When a Sr vacancy in SrSnS3 (Pnma) (growth conditions most conducive to defect formation) is calculated with r²SCAN with HSE06 band edges (remark: further charges may be stable), the formation energy with Fermi level in mid gap is 1.50 eV.

We ran r²SCAN+rVV10 with HSE06 band edges on vanadium substituting for Hf in 1T-hafnium(IV) sulfide and found that its zero phonon line (electron capture at charge 0) is 1.19 eV, its relaxation energy (electron capture at charge 0) is 0.43 eV, its mean phonon energy (electron capture at charge 0) is 33 meV, its lower bound on the Huang Rhys factor (electron capture at charge 0) is 13.1, its classical barrier to nonradiative capture (electron capture at charge 0) is 0.34 eV and its emission peak if radiative (electron capture at charge 0) is 0.76 eV.

We ran HSE on the barium metatantalate (010) surface (Pbam) (top layer a half-occupied layer of Ba, then O, from the bulk band edges) and found that its ionization energy is 6.71 eV.

We ran r²SCAN on the BaAl4O7 (010) surface (Pmn21) (top layer 2 O, then BaAl2, from the bulk band edges) and found that its ionization energy is 7.33 eV.

We ran r²SCAN on a neutral Zr vacancy in Zr5AlPb2 (I4/mcm) (4b position, fractional coordinates (0, 0.5, 0.25), zirconium-rich conditions) and found that its formation energy is 1.71 eV.

We ran r²SCAN on the Ta3Te4 (60-1) surface (C2/m) (top layer Ta, then a half-occupied layer of Te, Ta, a half-occupied layer of Te and Ta and, on the other side, top layer a half-occupied layer of Te, then Ta, a half-occupied layer of Te and 2 Te) and found that its mean surface energy is 0.38 J/m² and its mean tensile surface stress averaged over directions is 0.0 N/m.

When a Se-on-Mo antisite in Mo2SeS3 (P3m1) (Wyck. 1b, frac. coords. 1/3 2/3 0.49) is calculated with r²SCAN+rVV10 with HSE06 band edges, the zero phonon line (hole capture at charge -1) is 0.77 eV, the relaxation energy (hole capture at charge -1) is 0.04 eV, the emission peak if radiative (hole capture at charge -1) is 0.73 eV and the emission width at 300 K (hole capture at charge -1) is 0.10 eV.

When a S vacancy in olivine-type Mg2SiS4 (Pnma) (on the 8d position, fractional coordinates 0.17, 0.52, 0.25) is calculated with HSE (remark: further charges may be stable), the transition level above valence band (+2/+1) is 1.43 eV, the transition level below conduction band (+2/+1) is 2.60 eV, the transition level above valence band (+1/0) is 1.67 eV and the transition level below conduction band (+1/0) is 2.36 eV.